{"formula": "S solute at the Σ9(221)[1-10] STGB in fcc Ir", "case": "substitutional at the most open Ir site, one solute per 0.89 nm²", "xc": "DFT (r2SCAN)", "remark": "this method missed its lab check; the solute relaxes over 1 Å off that site", "impurity segregation energy with respect to the substitutional position in bulk Ir (negative = attractive) [eV]": -1.55}
{"formula": "WF6 on W(110) with one threefold-hollow O per two surface W atoms in a (2×1) arrangement", "case": "adsorbed without dissociation, 0.88/nm²", "xc": "rev-vdW-DF2", "remark": "not checked against measurements", "adsorption energy E_ads (negative = exothermic) [eV]": -0.23}
{"formula": "heavily doped InP (F-43m) with 3.12% substitution of P by Ge ([Ge] = 6.1×10²⁰ cm⁻³)", "case": "ordered neutral dopants, r2SCAN+rVV10 lattice parameters of the pristine host, spin-orbit coupling neglected", "xc": "DFT (r2SCAN)", "remark": "not checked against measurements", "Fermi level position below the valence band maximum [eV]": 0.148, "EC − EF [eV]": 1.125}
{"formula": "Ru(0001) surface with a monolayer of hydrogen adsorbed at fcc hollow sites", "case": "N atom (in C11H24N3Zr, which has no bond to the surface; bonded to H, 2 C and Zr) of reacted ZrCp(NMe2)3 (turned into C11H24N3Zr (with H from the slab, with no bond to the surface)), θ = 0.99 nm⁻²", "xc": "r2SCAN+rVV10", "remark": "other products may be lower", "r(N-H) [Å]": 1.04, "r(N-C) [Å]": 1.48, "r(N-Zr) [Å]": 2.37, "vertical position with respect to the top non-H surface atom prior to adsorption [Å]": 3.4}
{"formula": "amorphous In-Ga oxide (In:Ga = 2:1)", "case": "O atom (bonded to 3 In and 1 Ga; 3.88 Å from the defect) at interstitial H (charge -1; as H on metal; nearest metals In at 1.9 Å, In at 1.9 Å, Ga at 2.5 Å, Ga at 2.6 Å and In at 3.2 Å)", "xc": "DFT (r2SCAN)", "remark": "such values missed their lab check; a learned potential made the glass; usually not the lowest form at this charge; includes a lasting rearrangement of the glass", "¹⁷O NMR quadrupolar coupling parameter C_Q [MHz]": 2.73, "asymmetry parameter of the nuclear quadrupole interaction": 0.83}
{"formula": "iPrOH adsorbed on TiN(111), with a full layer of O in the places of the next N, and H on one O in three", "case": "adsorbed without dissociation, 1.08/nm²", "xc": "r2SCAN+rVV10", "remark": "an idealized termination", "adsorbate charge state from Bader charge analysis (net charge, electron gain negative) [e]": 0.03, "change in surface work function due to the adsorbate [eV]": -0.14}
{"formula": "Ru_5 on clean β-Mo2N(001)", "case": "most stable flat-lying geometry", "xc": "DFT (PBEsol)", "shortest Ru-Ru bond length in the cluster [Å]": 2.64, "shortest distance to a surface N atom [Å]": 1.88, "cluster charge by Bader (QTAIM) partitioning [e]": -2.11, "net spin magnetization of the cluster by Hirshfeld partitioning [Bohr magnetons]": 0.0, "energy to detach the cluster from the support with its shape held frozen (positive if bound) [eV]": 23.13}
{"formula": "amorphous Ga-Zn-O with Ga:Zn = 5:1", "case": "O atom (bonded to 3 Ga; 2.77 Å from the defect) at interstitial H (charge -1; as H on metal; nearest metals Ga at 1.7 Å, Ga at 2.0 Å, Ga at 2.2 Å, Ga at 2.7 Å and Ga at 2.9 Å)", "xc": "DFT (r2SCAN)", "remark": "not checked against measurements; a learned potential made the glass; usually not the lowest form at this charge; without the cell's charged background, about 0.2 eV higher per unit of positive charge; with the core hole its sign may differ", "O 1s binding energy shift in the initial-state approximation, relative to the O mean in the pristine film [eV]": -0.04, "initial-state O 1s core-level shift (CLS) from the same atom's binding energy in the pristine structure [eV]": -0.03}
{"formula": "the gas-phase reaction CoHCl → Co + HCl", "xc": "PBE0-D3(BJ)", "remark": "not checked against measurements", "ΔrH(298 K) [kJ/mol]": 198.4, "ΔS of reaction at T = 298 K and p = 1 bar [J/(mol K)]": 108}
{"formula": "bare C54-TiSi2(001) slab", "case": "reaction [C4H9O3P]H* + HfCl4 → [C4H9O3P]HfCl3* + HCl at a full inhibitor layer of butylphosphonic acid (bound by BuPO3H2 → PC4H10O3* + H*; 3.8 per nm²), surface cell area 1.57 nm²", "xc": "rev-vdW-DF2//r2SCAN+rVV10", "remark": "not checked against measurements; a chelated product may be lower; the slab has a lower form", "ΔEr for forming the adsorbed products from the non-interacting reactants [eV]": -0.56, "reaction energy from the separated reactants to the separated products [eV]": -0.71}
{"formula": "GaN", "case": "nitrogen vacancies, defects of charge +1 at 1×10²⁰ cm⁻³, no scattering by free electrons or holes, mean over crystal directions", "xc": "PBEsol (partly with r2SCAN force constants) + T-matrix and Boltzmann transport", "remark": "the same calculation in r2SCAN missed its lab check on dopants that give free carriers; the defect's scattering is probably a little low; a lower structure may have been missed; this charge state may not be the stable one", "loss of lattice thermal conductivity (LTC) at 300 K [%]": 60, "defect-induced thermal resistivity at 300 K [m K/kW]": 6.7}
{"formula": "gas-phase dissociative electron attachment e⁻ + guan → (CH3)2NCNCH(CH3)2⁻ + NiPr", "case": "parent molecule: the neutral radical of the N,N'-diisopropyl-2-dimethylamidoguanidinato ligand", "xc": "B2GP-PLYP-D3(BJ)//ωB97X-D3(BJ)", "remark": "not checked against measurements", "thermochemical threshold Eth(0 K) [eV]": 2.26}
{"formula": "Si", "case": "interstitial La atom (La_i), lowest-energy structure on the migration pathway", "xc": "DFT (r2SCAN)", "remark": "this method missed its lab check", "relaxation volume in charge state +3 with the Fermi level at the valence band maximum [Å³]": 39.2, "relaxation volume of the defect with charge +3, electron chemical potential at the CBM [Å³]": 30.7}
{"formula": "gaseous TaF4(SMe2)", "case": "name: (dimethyl sulfide)tetrafluorotantalum", "xc": "ωB97M-V//ωB97X-D3(BJ)", "remark": "not checked against measurements", "adiabatic EA (anion relaxes to weakly associated fragments) [eV]": 1.48}
{"formula": "wz-AlN with a cation-site In concentration of 4.17%", "case": "stress-free, one Al46In2N48 SQS, homogeneous ferroelectric reversal along the path through the layered-hexagonal nonpolar reference", "xc": "r2SCAN+rVV10", "remark": "not checked against measurements", "energy barrier for polarization reversal [meV per formula unit]": 249.4, "E_reversed − E_initial (dopants fixed in place) [meV per formula unit]": 0.0, "spontaneous polarisation along c, taken as half the switched charge [μC cm⁻²]": 133.9}
{"formula": "methylated amorphous SiO2 (a model of SiOCH), with 2.8 Si-CH3 and 1.4 OH per nm²", "case": "acetic acid adsorbed, 1.45 nm² cell, gas at 10 Pa", "xc": "transition-state theory on r2SCAN+rVV10", "remark": "not checked against measurements; a lower, reacted state exists; one patch of a glass that a learned potential made; the slab may have a lower form", "common logarithm of the fraction of sites occupied by the intact molecule at equilibrium at 250 °C, disregarding reactions": -5.4}
{"formula": "addition channel of the gas-phase MoO2F2 + N2H4 reaction leading to MoO(NH2NH)(OH)F2", "xc": "ωB97M-V//ωB97X-D3(BJ)", "ratio of the Eckart tunneling-corrected to the uncorrected rate constant for the highest TS at 100 °C": 5.5, "ratio of the Eckart tunneling-corrected to the uncorrected rate constant for the highest TS at 200 °C": 2.6, "ratio of the Eckart tunneling-corrected to the uncorrected rate constant for the highest TS at 300 °C": 1.9, "ratio of the Eckart tunneling-corrected to the uncorrected rate constant for the highest TS at 400 °C": 1.6}
{"formula": "a-InGaZnO4", "case": "Zn atom (neighbours O at 1.87, 1.89 and 1.90 Å; nearest metal In at 2.99 Å; 2.36 Å from the defect) at an O vacancy holding one H (charge 0; as H on metal; the missing O was bonded to 2 In and 1 Zn; nearest metals In at 1.9 Å, In at 2.2 Å, Zn at 2.4 Å, Ga at 3.4 Å and Ga at 3.6 Å)", "xc": "DFT (r2SCAN)", "remark": "a learned potential made the glass; it may ionize in a larger cell; this form is never the stable one in HSE06", "integrated s spin density within the atom's PAW sphere [electrons]": 0.012, "p-electron spin moment of the atom within its PAW sphere [electrons]": 0.018, "d-projected spin population within the atomic PAW sphere [electrons]": 0.013}
{"formula": "Mo substituting for Ta in amorphous Ta75Si25", "case": "arithmetic mean over sites", "xc": "PBEsol on r2SCAN geometries", "remark": "not checked against measurements; a learned potential made the glass; sites were chosen for an easy hop of the host's atom", "binding energy to a neighboring Ta vacancy (positive = attractive) [eV]": -0.07, "Em (hop into adjacent Ta vacancy) [eV]": 0.72, "excess activation energy of vacancy-mediated hopping over Ta's own (hop barrier difference less vacancy binding) [eV]": 0.39}
{"formula": "clean Ge(100)-p(2×2) surface with asymmetric dimers", "case": "surface Ge atom (bonded to 3 Ge, and to Si of the adsorbate; 0.3 Å below the adsorbate-free surface's top heavy atom) beside the adsorbed product of the step SiMe3(NMe2) → SiMe3* + NMe2*, θ = 0.78 nm⁻²", "xc": "HSE06 ΔSCF on r2SCAN+rVV10 geometries", "remark": "its lab check passed, but had no case like this; a 3p hole stands in for the 3d one; the product may have lower forms", "Ge 3d5/2 XPS peak position on a binding-energy scale zeroed at the adsorbate-free surface's vacuum level and calibrated with one measured line [eV]": 33.76, "Ge 3d5/2 binding energy shift relative to the substrate peak [eV]": -0.06}
{"formula": "gas-phase reaction PH2(NHtBu) → PH2(NH2) + Me2C=CH2", "xc": "CCSD(T)//PBE0-D3(BJ)", "remark": "not checked against measurements", "ΔH‡_298K for a single step [kJ/mol]": 296.9}
{"formula": "2H-S2W", "sg": "P63/mmc", "case": "defect pair of a vacancy on the W sublattice and a C atom occupying a S lattice site (V_W–C_S), 2H structure, lattice parameters fixed at measured values, net charge 0", "xc": "DFT (r2SCAN)", "Q_W (Bader, single atom at r = 3.1 Å from the defect centre) [e]": 1.37, "Q_W (Bader, single atom at r = 3.2 Å from the defect centre) [e]": 1.41, "Q_W (Bader, single atom at r = 3.4 Å from the defect centre) [e]": 1.41, "Q_W (Bader, single atom at r = 3.5 Å from the defect centre) [e]": 1.46, "Q_S (Bader, single atom at r = 3.5 Å from the defect centre) [e]": -0.72, "Q_S (Bader, single atom at r = 3.7 Å from the defect centre) [e]": -0.72}
{"formula": "amorphous indium gallium zinc oxide with an atomic ratio of In:Ga:Zn = 2:1:2", "case": "Ga atom (bonded to 4 O; 3.34 Å from the defect) at an O vacancy holding one H (charge +1; as H on metal; the missing O was bonded to 3 In; nearest metals In at 2.1 Å, In at 2.1 Å, In at 2.6 Å, In at 3.3 Å and Zn at 3.5 Å)", "xc": "LAK on r2SCAN geometries", "remark": "such values missed their lab check; a learned potential made the glass", "⁷¹Ga C_Q [MHz]": -18.7}
{"formula": "interstitial O in a stack of amorphous Al2O3 between TaN(001) electrodes with 4.8 more O per nm²", "case": "3.3 Å inside the electrode from interface 1, 8.0×10¹³ per cm²", "xc": "DFT (r2SCAN)", "remark": "one site in one model; only its sign was checked against measurements", "ΔΦe, positive for increasing effective work function [eV]": -0.01}
{"formula": "aqueous-phase H2O2/HCl oxidation of the Si–Si bond in a Si(SiH3)(OH)2-SiH3 cluster representing silicon", "case": "nonconcerted oxidation, 3 additional explicit H₂O, 1 M preformed etchant complex", "xc": "ωB97M-V/SMD//B3LYP-D4", "remark": "this method missed its lab check", "gas-phase electronic energy term in the Gibbs free energy barrier ΔG‡ at 25 °C [kJ/mol]": 41.8, "solvation part of ΔG_act (continuum model, T = 25 °C) [kJ/mol]": -6.8, "zero-point vibrational energy (ZPVE) contribution to the Gibbs energy of activation at 25 °C [kJ/mol]": 0.0, "thermal contribution to the activation enthalpy (excluding zero-point energy) at 25 °C [kJ/mol]": -0.8, "entropy term (-TΔS) of the free energy barrier at 25 °C [kJ/mol]": 54.9}
{"formula": "hydroxylated m-HfO2(-111) slab with 2.3 singly coordinated and 2.3 bridge-bonded OH groups per nm² of surface", "case": "surface O atom (bonded to 3 Hf, and to Si of the adsorbate; 1.2 Å below the adsorbate-free surface's top heavy atom) beside intact adsorbed Si(OEt)4, θ = 0.76 nm⁻²", "xc": "r2SCAN on r2SCAN+rVV10 geometries", "Q_Bader of O (ground state) [e]": -1.44, "Bader charge on core-ionised O, counting the hole's positive charge [e]": -0.87}
{"formula": "heavily doped Si (Fd-3m) with Sb substituting for 1.56% of the host atoms (7.7×10²⁰ cm⁻³)", "case": "neutral dopants in a periodic supercell, undoped r2SCAN lattice parameters, without SOC", "xc": "LAK on r2SCAN geometries", "remark": "not checked against measurements", "Fermi level position above the CBM [eV]": 0.227}
{"formula": "Be", "sg": "P63/mmc", "case": "cleavage on the (10-11) plane, cut between atomic planes 1.43 Å apart", "xc": "DFT (r2SCAN)", "broken-bond density [per nm²]": 76.0, "longitudinal modulus along the plane normal [GPa]": 339}
{"formula": "gas-phase dissociative ionization e⁻ + TiCpF2 → TiCpF⁺ + F + 2 e⁻", "xc": "B2GP-PLYP-D3(BJ)//ωB97X-D3(BJ)", "remark": "not checked against measurements", "thermochemical threshold Eth(0 K) [eV]": 12.55}
{"formula": "ligand-exchange equilibrium [Hf(OH)2(H2O)6]²⁺ + C5H8O2 ⇌ [Hf(C5H7O2)(OH)(H2O)4]²⁺ + 3 H2O in water", "case": "ligand, in any protonation state: acetylacetonate", "xc": "ωB97M-V/SMD//B3LYP-D4 with no outer waters", "remark": "not checked against measurements, and ωB97M-V/SMD's mean absolute error on binding constants is 8.1 log units", "decimal logarithm of the equilibrium constant K at 25 °C": 8.5, "ΔrG° at 25 °C [kJ/mol]": -48.6}
{"formula": "F⁻-assisted Si–O hydrolysis step in the aqueous etching of SiO2 (modeled by the SiF3-OSi(OH)3 cluster)", "case": "explicit solvation by 3 further H2O, 1 mol dm⁻³ etchant, by an associative mechanism", "xc": "PBE0-D3(BJ)/SMD//B3LYP-D4", "remark": "this method missed its lab check", "activation free energy at 25 °C (largest rise from the reactants or any earlier minimum, on or off the pathway) [kJ/mol]": 68.9, "log10(k_Eyring/s⁻¹) per bond at 25 °C with 1 mol/L etchant": 0.7}
{"formula": "a-In-Ga-O (In:Ga = 3:1) containing an O_i defect", "case": "site relaxing to a peroxide at q = 0, first O: d(O–In) = 2.11, 2.13 Å, second O: d(O–In) = 2.12 Å, d(O–Ga) = 2.14 Å", "xc": "HSE06 (relaxed in HSE06)", "remark": "a learned potential made the glass; not checked against measurements, and a related check on crystals missed; the RPA puts such levels lower in energy; one site in one model; includes a lasting rearrangement of the glass", "(0/2-) defect level below the bottom of the conduction band [eV]": 0.66}